Formula	Symmetry	Case	Method	Remark	Result
RuCo₄NiGa₂	R3̄m	-	DFT (r2SCAN)	-	atomic volume 11.8 Å³ per atom
CoCu2Al3	P4/mmm	-	optB88-vdW	-	electronic DOS in a window of about ±0.2 eV centered on the Fermi energy 0.345 states/eV per atom; electron spin polarization in an energy window around EF -15.77 %; maximum local spin moment 0.494 Bohr magnetons
Li₃UO₄	P2/c	-	DFT (r2SCAN)	-	maximum local spin moment 1.100 Bohr magnetons
CdSn₄Se₅	I4/mmm	-	v2-sregTM	-	electronic DOS in a window of about ±0.2 eV centered on the Fermi energy 0.038 states/eV per atom
LaDyCu2Si2	P-3m1	-	r2SCAN+SOC	-	net spin moment 0.79 μB per atom
Pb₃GeSe₄	R3̄m	-	hybrid DFT (HSE06)	-	ΔHf -0.48 eV per atom
Ba₂ScBiPb₂O₉	Cmmm	-	mTASK	-	absorption edge at α = 10 μm⁻¹ 2.993 eV; optical reflectance for 589 nm light 18.39 %; n(589 nm) 2.501; Im(ñ) at 589 nm 0.032; n(193 nm) 1.799; Im(ñ) at 193 nm 1.126
Ti₂SiGeO₈	Pmma	-	SevenNet-0 (machine-learned potential)	-	bulk modulus K 213 GPa
Fe₂MnPd	Fm3̄m	under 15 GPa	DFT-PBEsol	doubtful	atomic volume 11.5 Å³ per atom
CoAuAgIn	F4̄3m	-	MACE-MPA-0 (machine-learned potential)	not the ground state	atomic volume 17.0 Å³ per atom
In₄AlP₂Sb₃	Imm2	-	DFT-PBEsol	-	ΔHf -0.10 eV per atom
NiTaMo4	Cmmm	-	DFT (r2SCAN)	-	ΔHf 0.14 eV per atom